Relaxed structures from a DFT study of Te on Sb's site at the Sb core of the 90° Shockley partial in GaSb (F-43m)

They can include metastable forms and reference structures, such as a clean host or a free molecule. Learned potentials proposed many of the starting structures, and made any amorphous part.

The defect in the dipole's cell (Ga288Sb287Te, net moment 1 μB), relaxed in r2SCAN:
576
Lattice="21.2393 -21.3152 0.0118 23.7565 21.3152 -0.032 0 0 17.3492" pbc="T T T"
Sb 22.12 -18.207 0.01
Ga 24.595 -17.31 0.011
Sb 24.488 -14.653 0.009
Sb 16.973 -14.64 0.007
Ga 19.483 -13.751 0.012
Ga 26.953 -13.72 0.004
Sb 11.878 -11.104 0.018
Sb 19.443 -11.09 0.01
Sb 26.917 -11.078 0.003
Ga 21.952 -10.208 0.008
Sb 29.422 -7.568 0.007
Sb 21.979 -7.549 0.011
Ga 24.483 -6.657 0.01
Ga 31.908 -6.705 0.03
Ga 9.304 -6.622 0.016
Ga 16.981 -6.648 0.002
Sb 31.967 -4.06 0.024
Sb 9.213 -3.957 0.018
Sb 17.102 -3.987 -0.002
Sb 24.603 -4 0.009
Ga 4.15 -3.103 0.015
Ga 19.652 -3.11 0.006
Ga 27.106 -3.091 0.006
Sb 20.001 -0.462 0.007
Sb 27.435 -0.45 -0.011
Ga 1.236 0.45 0.032
Ga 22.512 0.457 -0.006
Sb 22.849 3.103 0.004
Sb 30.437 3.07 -0.015
Sb 38.348 3.059 -0.003
Sb 15.514 3.232 0.002
Ga 25.374 4.008 0.005
Ga 40.843 4.016 -0.015
Ga 17.993 4.051 0.005
Sb 33.091 6.581 0.013
Sb 18.066 6.683 0.006
Sb 25.498 6.666 0.003
Ga 28.02 7.548 0.006
Ga 35.619 7.512 -0.012
Ga 20.55 7.562 0
Sb 20.576 10.209 0
Sb 28.062 10.211 -0.001
Ga 15.612 11.04 0.021
Ga 23.062 11.107 -0.008
Ga 30.581 11.095 0.009
Sb 23.025 13.763 -0.014
Sb 30.556 13.765 -0.007
Ga 18.06 14.575 -0.02
Ga 25.517 14.656 -0.015
Sb 25.411 17.313 -0.024
Ga 20.405 18.183 -0.024
Sb 3.776 -0.447 0.097
Ga 8.599 0.428 0.078
Ga 33.048 3.879 0.052
Sb 15.591 13.676 0.062
Ga 34.458 -3.252 0.169
Ga 14.944 0.673 0.344
Sb 34.95 -0.673 0.626
Ga 12.656 0.661 1.342
Sb 37.591 -0.647 1.903
Sb 13.227 -3.862 2.004
Sb 11.875 3.153 2.025
Sb 30.626 -11.1 2.147
Ga 13.173 -6.551 2.095
Ga 15.857 -3.047 2.146
Sb 31.05 -0.479 2.12
Ga 26.204 0.468 2.147
Ga 42.53 0.474 2.136
Ga 7.03 4.053 2.121
Ga 14.285 4.147 2.135
Ga 9.415 7.587 2.098
Sb 21.656 17.286 2.142
Ga 24.124 18.193 2.143
Sb 18.389 -18.193 2.173
Ga 20.878 -17.293 2.179
Sb 20.752 -14.641 2.176
Sb 28.188 -14.623 2.154
Ga 15.654 -13.799 2.177
Ga 23.245 -13.756 2.174
Sb 15.649 -11.11 2.17
Sb 23.2 -11.101 2.173
Ga 33.125 -10.289 2.16
Ga 10.622 -10.166 2.19
Ga 18.173 -10.211 2.181
Ga 25.688 -10.203 2.175
Sb 33.116 -7.663 2.169
Sb 25.712 -7.552 2.175
Sb 10.635 -7.468 2.179
Sb 18.208 -7.538 2.189
Ga 20.735 -6.66 2.183
Ga 28.203 -6.668 2.17
Sb 5.457 -3.969 2.193
Sb 20.86 -3.998 2.191
Sb 28.298 -4.014 2.169
Ga 38.003 -3.255 2.153
Ga 23.384 -3.095 2.178
Ga 30.787 -3.134 2.19
Ga 7.964 -3.022 2.23
Sb 16.407 -0.431 2.247
Sb 23.674 -0.443 2.186
Ga 18.898 0.443 2.209
Ga 5.086 0.456 2.25
Sb 4.594 3.1 2.169
Sb 19.145 3.098 2.176
Sb 26.62 3.108 2.169
Ga 36.929 3.854 2.157
Ga 21.641 3.998 2.177
Ga 29.194 3.973 2.172
Sb 29.288 6.646 2.171
Sb 36.88 6.564 2.15
Sb 21.762 6.654 2.17
Sb 14.35 6.757 2.168
Ga 31.838 7.497 2.196
Ga 16.847 7.555 2.175
Ga 24.26 7.561 2.17
Sb 16.857 10.187 2.184
Sb 24.304 10.22 2.165
Sb 31.868 10.194 2.174
Ga 19.332 11.085 2.168
Ga 26.809 11.115 2.165
Sb 19.295 13.731 2.164
Sb 26.788 13.778 2.159
Ga 21.768 14.634 2.156
Ga 29.297 14.682 2.164
Sb 23.786 20.852 2.156
Ga 35.59 -6.813 2.264
Sb 35.564 -4.185 2.347
Sb 34.278 3 2.274
Sb 7.676 -0.358 2.416
Ga 33.513 0.439 2.552
Sb 12.666 -0.381 3.873
Ga 12.079 -2.976 4.227
Sb 41.241 -0.464 4.233
Ga 38.67 0.45 4.172
Ga 10.671 4.105 4.223
Sb 22.128 -18.204 4.347
Sb 16.97 -14.653 4.339
Sb 24.481 -14.657 4.343
Ga 19.482 -13.762 4.342
Ga 26.958 -13.769 4.338
Sb 19.446 -11.101 4.342
Sb 26.905 -11.123 4.338
Ga 29.385 -10.254 4.322
Ga 14.393 -10.161 4.328
Ga 21.954 -10.216 4.342
Sb 21.987 -7.558 4.343
Sb 29.379 -7.622 4.333
Sb 14.409 -7.467 4.303
Ga 31.876 -6.845 4.332
Ga 24.488 -6.656 4.341
Sb 31.877 -4.23 4.325
Sb 39.219 -4.068 4.344
Sb 24.606 -4.001 4.34
Ga 4.116 -3.118 4.349
Ga 27.107 -3.1 4.334
Sb 27.372 -0.448 4.325
Ga 29.867 0.442 4.269
Ga 1.254 0.459 4.328
Sb 15.432 3.1 4.28
Sb 22.859 3.105 4.345
Sb 38.32 3.092 4.307
Sb 8.204 3.227 4.325
Ga 17.92 3.977 4.338
Ga 25.385 4.011 4.337
Ga 40.842 4.003 4.301
Sb 18.036 6.63 4.34
Sb 10.655 6.734 4.251
Sb 25.511 6.674 4.336
Ga 20.523 7.529 4.336
Ga 35.626 7.504 4.33
Ga 13.127 7.597 4.337
Ga 28.035 7.565 4.334
Sb 13.119 10.22 4.34
Sb 20.561 10.181 4.331
Sb 28.087 10.237 4.33
Ga 23.047 11.091 4.334
Ga 30.611 11.142 4.332
Sb 23.014 13.747 4.326
Sb 30.622 13.831 4.325
Ga 18.057 14.599 4.338
Ga 25.504 14.641 4.324
Sb 25.387 17.296 4.315
Ga 20.414 18.2 4.304
Ga 24.604 -17.305 4.35
Sb 11.881 -11.11 4.352
Ga 16.955 -6.61 4.356
Ga 9.389 -6.5 4.356
Sb 17.044 -3.938 4.368
Sb 9.413 -3.79 4.359
Ga 19.618 -3.088 4.358
Sb 3.761 -0.458 4.351
Sb 19.964 -0.441 4.441
Ga 15.15 0.428 4.396
Ga 22.503 0.457 4.389
Sb 30.427 3.061 4.364
Sb 33.089 6.589 4.397
Ga 15.621 11.027 4.359
Sb 15.608 13.654 4.391
Ga 34.29 -3.289 4.509
Ga 33.051 3.892 4.451
Ga 8.79 0.66 4.691
Sb 33.797 -0.696 5.01
Ga 11.071 0.65 5.696
Sb 31.171 -0.66 6.284
Sb 37.687 -0.498 6.405
Ga 42.495 0.455 6.415
Sb 11.817 3.14 6.372
Ga 9.427 7.572 6.441
Sb 18.361 -18.205 6.507
Ga 20.858 -17.309 6.514
Sb 20.74 -14.652 6.516
Sb 28.187 -14.614 6.522
Ga 23.236 -13.768 6.515
Ga 15.705 -13.744 6.507
Sb 15.675 -11.073 6.493
Sb 23.189 -11.112 6.514
Sb 30.631 -11.106 6.486
Ga 33.117 -10.254 6.52
Ga 10.623 -10.17 6.52
Ga 18.197 -10.197 6.509
Ga 25.678 -10.219 6.504
Sb 25.696 -7.569 6.51
Sb 33.112 -7.627 6.524
Sb 10.634 -7.473 6.522
Sb 18.231 -7.535 6.506
Ga 20.755 -6.657 6.511
Ga 28.187 -6.705 6.5
Ga 13.169 -6.555 6.494
Sb 28.255 -4.062 6.509
Sb 5.43 -4.005 6.507
Sb 20.882 -4 6.511
Sb 13.216 -3.864 6.484
Ga 30.742 -3.257 6.474
Ga 37.967 -3.163 6.49
Ga 7.924 -3.05 6.506
Ga 23.409 -3.097 6.514
Sb 23.746 -0.449 6.531
Ga 26.254 0.479 6.515
Sb 4.595 3.113 6.509
Sb 19.119 3.089 6.514
Sb 26.613 3.122 6.514
Ga 14.3 4.004 6.466
Ga 21.629 3.988 6.508
Ga 29.167 4.001 6.506
Ga 37.04 3.985 6.515
Ga 7.041 4.066 6.521
Sb 21.754 6.648 6.507
Sb 14.327 6.655 6.487
Sb 29.279 6.666 6.51
Sb 36.952 6.654 6.496
Ga 16.817 7.515 6.507
Ga 24.257 7.548 6.504
Ga 31.816 7.545 6.533
Sb 16.847 10.155 6.522
Sb 24.3 10.207 6.5
Sb 31.859 10.225 6.51
Ga 19.326 11.057 6.499
Ga 26.806 11.097 6.499
Sb 19.302 13.703 6.491
Sb 26.776 13.758 6.492
Ga 21.766 14.643 6.491
Ga 29.282 14.651 6.488
Sb 21.658 17.3 6.48
Ga 24.13 18.207 6.483
Sb 23.803 20.869 6.461
Ga 35.601 -6.808 6.562
Sb 35.574 -4.179 6.608
Ga 15.808 -3.007 6.56
Sb 7.337 -0.435 6.613
Ga 18.661 0.449 6.599
Ga 4.858 0.452 6.557
Sb 34.52 3.059 6.613
Sb 16.061 -0.347 6.747
Ga 35.25 0.484 6.865
Sb 11.07 -0.413 8.204
Sb 14.446 -7.516 8.64
Sb 39.21 -4.1 8.637
Ga 11.71 -3.006 8.553
Sb 41.386 -0.467 8.62
Sb 27.551 -0.45 8.618
Ga 30.14 0.443 8.583
Ga 38.899 0.427 8.551
Sb 30.473 3.089 8.647
Ga 10.684 4.086 8.56
Sb 10.646 6.713 8.609
Ga 20.406 18.184 8.649
Sb 22.119 -18.207 8.685
Ga 24.595 -17.31 8.685
Sb 24.488 -14.653 8.683
Sb 16.974 -14.639 8.682
Ga 19.484 -13.75 8.687
Ga 26.954 -13.72 8.678
Sb 11.882 -11.097 8.692
Sb 19.446 -11.087 8.685
Sb 26.918 -11.078 8.676
Ga 14.406 -10.194 8.667
Ga 21.955 -10.205 8.683
Ga 29.41 -10.213 8.654
Sb 29.424 -7.567 8.667
Sb 21.987 -7.544 8.687
Ga 24.493 -6.651 8.681
Ga 31.912 -6.709 8.681
Ga 9.304 -6.622 8.691
Ga 16.984 -6.645 8.678
Sb 31.982 -4.061 8.677
Sb 9.212 -3.957 8.693
Sb 17.105 -3.985 8.674
Sb 24.62 -3.991 8.69
Ga 4.15 -3.103 8.69
Ga 19.656 -3.106 8.683
Ga 27.132 -3.088 8.678
Sb 20.011 -0.46 8.686
Ga 1.233 0.45 8.706
Ga 22.526 0.456 8.679
Sb 8.266 3.107 8.659
Sb 22.852 3.104 8.681
Sb 38.35 3.058 8.67
Sb 15.513 3.233 8.677
Ga 33.075 3.914 8.724
Ga 25.376 4.01 8.682
Ga 40.845 4.016 8.658
Ga 17.991 4.054 8.681
Sb 33.097 6.606 8.687
Sb 18.064 6.685 8.681
Sb 25.499 6.667 8.678
Ga 28.022 7.545 8.682
Ga 35.629 7.522 8.663
Ga 13.128 7.558 8.652
Ga 20.548 7.565 8.675
Sb 13.122 10.188 8.661
Sb 20.575 10.211 8.674
Sb 28.063 10.21 8.674
Ga 15.615 11.028 8.688
Ga 23.061 11.109 8.667
Ga 30.58 11.096 8.684
Sb 15.597 13.66 8.712
Sb 23.025 13.764 8.661
Sb 30.556 13.765 8.668
Ga 18.061 14.574 8.651
Ga 25.516 14.658 8.661
Sb 25.41 17.314 8.652
Ga 34.478 -3.258 8.814
Sb 3.774 -0.447 8.772
Ga 8.599 0.428 8.753
Ga 14.939 0.675 9.022
Sb 35.003 -0.682 9.269
Ga 12.653 0.662 10.018
Sb 37.608 -0.656 10.589
Sb 13.227 -3.862 10.678
Sb 11.874 3.154 10.7
Sb 18.388 -18.193 10.848
Sb 28.188 -14.621 10.829
Ga 23.246 -13.754 10.849
Sb 15.653 -11.105 10.845
Sb 23.203 -11.098 10.848
Sb 30.624 -11.098 10.821
Ga 33.12 -10.286 10.842
Ga 25.693 -10.2 10.849
Sb 33.12 -7.65 10.832
Sb 25.716 -7.547 10.85
Ga 28.211 -6.67 10.831
Ga 13.174 -6.55 10.769
Ga 38.016 -3.265 10.828
Ga 30.778 -3.092 10.795
Ga 15.856 -3.046 10.82
Sb 23.739 -0.441 10.845
Ga 26.298 0.461 10.806
Ga 42.519 0.472 10.807
Sb 4.594 3.101 10.843
Sb 26.637 3.108 10.838
Ga 36.94 3.865 10.83
Ga 7.03 4.054 10.797
Ga 14.284 4.146 10.81
Sb 29.296 6.638 10.841
Sb 36.888 6.573 10.826
Sb 21.761 6.656 10.844
Sb 14.35 6.756 10.845
Ga 9.415 7.588 10.774
Ga 24.26 7.561 10.845
Sb 24.304 10.221 10.84
Sb 31.869 10.197 10.85
Ga 19.332 11.085 10.843
Ga 26.809 11.115 10.84
Sb 19.294 13.731 10.836
Sb 26.788 13.778 10.833
Ga 21.767 14.636 10.831
Ga 29.296 14.681 10.84
Sb 21.654 17.288 10.817
Ga 24.122 18.195 10.818
Sb 23.779 20.854 10.83
Ga 20.878 -17.293 10.855
Sb 20.753 -14.64 10.851
Ga 15.66 -13.793 10.851
Ga 10.623 -10.165 10.866
Ga 18.178 -10.206 10.856
Sb 10.635 -7.467 10.854
Sb 18.214 -7.533 10.864
Ga 35.613 -6.856 10.922
Ga 20.742 -6.655 10.857
Sb 5.456 -3.969 10.868
Sb 20.869 -3.993 10.865
Sb 28.306 -4.013 10.862
Ga 23.397 -3.088 10.853
Ga 7.964 -3.022 10.905
Sb 31.136 -0.454 10.855
Sb 16.406 -0.431 10.92
Ga 18.897 0.445 10.882
Ga 5.085 0.457 10.925
Sb 34.296 3.029 10.94
Sb 19.145 3.1 10.851
Ga 21.64 4.001 10.85
Ga 29.211 3.962 10.851
Ga 31.842 7.501 10.875
Ga 16.846 7.556 10.85
Sb 16.857 10.188 10.859
Sb 35.585 -4.237 10.972
Sb 7.676 -0.358 11.091
Ga 33.633 0.452 11.193
Sb 12.665 -0.382 12.548
Ga 12.078 -2.977 12.902
Sb 41.239 -0.463 12.913
Ga 38.667 0.451 12.862
Ga 10.67 4.105 12.898
Sb 10.655 6.735 12.926
Sb 22.13 -18.201 13.022
Ga 24.606 -17.301 13.025
Sb 16.97 -14.653 13.015
Sb 24.485 -14.651 13.018
Ga 19.482 -13.761 13.018
Ga 26.963 -13.76 13.013
Sb 11.882 -11.11 13.027
Sb 19.448 -11.1 13.017
Sb 26.912 -11.111 13.014
Ga 14.393 -10.161 13.003
Ga 21.957 -10.214 13.017
Ga 29.397 -10.243 12.998
Sb 21.992 -7.555 13.018
Sb 29.372 -7.599 13.013
Sb 14.41 -7.467 12.978
Ga 31.887 -6.891 13.02
Ga 24.494 -6.651 13.017
Ga 16.956 -6.608 13.029
Ga 9.388 -6.501 13.031
Te 31.91 -4.178 13.026
Sb 39.219 -4.074 13.025
Sb 24.615 -3.996 13.017
Sb 17.045 -3.936 13.04
Sb 9.413 -3.791 13.033
Ga 4.115 -3.117 13.023
Ga 19.618 -3.085 13.028
Ga 27.114 -3.083 13.023
Sb 3.758 -0.458 13.025
Sb 27.426 -0.441 13.014
Ga 1.25 0.46 13.001
Ga 22.526 0.455 13.041
Sb 15.433 3.098 12.954
Sb 22.865 3.105 13.014
Sb 30.434 3.057 13.047
Sb 38.316 3.094 12.987
Sb 8.204 3.227 13
Ga 17.919 3.98 13.013
Ga 25.392 4.005 13.01
Ga 40.84 4.002 12.978
Sb 18.035 6.634 13.017
Sb 25.514 6.67 13.006
Ga 20.523 7.53 13.011
Ga 35.628 7.504 13.007
Ga 13.127 7.597 13.011
Ga 28.038 7.56 13.005
Sb 13.121 10.222 13.016
Sb 20.561 10.182 13.006
Sb 28.088 10.233 13.002
Ga 15.625 11.023 13.038
Ga 23.047 11.092 13.008
Ga 30.612 11.141 13.009
Sb 23.012 13.748 13.001
Sb 30.621 13.83 13
Ga 18.062 14.595 13.014
Ga 25.502 14.642 12.998
Sb 25.386 17.297 12.989
Ga 20.413 18.201 12.981
Ga 34.444 -3.252 13.14
Sb 19.98 -0.44 13.102
Ga 15.149 0.427 13.069
Ga 29.943 0.418 13.051
Ga 33.051 3.887 13.127
Sb 33.093 6.585 13.073
Sb 15.613 13.649 13.071
Ga 8.79 0.66 13.365
Sb 33.94 -0.709 13.559
Ga 11.071 0.65 14.37
Sb 11.817 3.139 15.046
Sb 31.298 -0.542 15.1
Sb 37.711 -0.501 15.107
Ga 42.495 0.455 15.094
Ga 14.302 4.002 15.139
Ga 9.428 7.573 15.116
Sb 23.804 20.869 15.137
Sb 18.361 -18.205 15.184
Ga 20.859 -17.308 15.189
Sb 20.741 -14.65 15.191
Sb 28.188 -14.612 15.197
Ga 15.699 -13.75 15.182
Ga 23.238 -13.765 15.19
Sb 15.672 -11.078 15.168
Sb 23.193 -11.108 15.189
Sb 30.631 -11.103 15.165
Ga 33.116 -10.251 15.191
Ga 10.622 -10.171 15.195
Ga 18.194 -10.2 15.183
Ga 25.683 -10.211 15.181
Sb 25.701 -7.56 15.188
Sb 33.122 -7.616 15.223
Sb 10.634 -7.475 15.196
Sb 18.228 -7.537 15.179
Ga 35.616 -6.808 15.245
Ga 20.752 -6.658 15.184
Ga 28.195 -6.69 15.196
Ga 13.168 -6.556 15.168
Sb 5.43 -4.005 15.181
Sb 20.876 -4.001 15.181
Sb 28.278 -4.045 15.184
Sb 13.215 -3.864 15.157
Ga 37.969 -3.164 15.172
Ga 7.924 -3.051 15.181
Ga 23.4 -3.097 15.185
Ga 30.728 -3.1 15.243
Ga 15.808 -3.007 15.233
Sb 23.736 -0.45 15.195
Ga 4.858 0.452 15.23
Ga 26.24 0.476 15.184
Sb 4.595 3.115 15.184
Sb 19.121 3.088 15.185
Sb 26.615 3.119 15.188
Ga 21.632 3.985 15.179
Ga 29.169 4.004 15.187
Ga 37.023 3.973 15.193
Ga 7.041 4.067 15.196
Sb 21.756 6.646 15.179
Sb 36.945 6.644 15.172
Sb 14.329 6.652 15.159
Sb 29.278 6.668 15.184
Ga 16.817 7.519 15.185
Ga 24.259 7.545 15.175
Ga 31.817 7.537 15.21
Sb 16.846 10.16 15.205
Sb 24.301 10.205 15.173
Sb 31.86 10.22 15.186
Ga 19.328 11.056 15.176
Ga 26.806 11.095 15.171
Sb 19.302 13.702 15.17
Sb 26.776 13.757 15.164
Ga 21.765 14.643 15.167
Ga 29.282 14.651 15.163
Sb 21.658 17.301 15.156
Ga 24.13 18.207 15.158
Sb 35.57 -4.182 15.311
Sb 7.336 -0.435 15.287
Ga 18.667 0.449 15.262
Sb 34.506 3.028 15.288
Sb 16.065 -0.347 15.417
Ga 35.262 0.453 15.526
Sb 11.07 -0.413 16.878
Ga 11.711 -3.006 17.228
Ga 29.984 0.431 17.239
Ga 38.916 0.435 17.24
Ga 10.685 4.086 17.234
Ga 14.402 -10.199 17.341
Ga 29.408 -10.213 17.334
Sb 14.443 -7.52 17.314
Sb 39.207 -4.101 17.319
Sb 41.396 -0.468 17.305
Sb 8.267 3.107 17.333
Sb 10.647 6.713 17.283
Ga 13.13 7.557 17.322
Sb 13.124 10.186 17.33
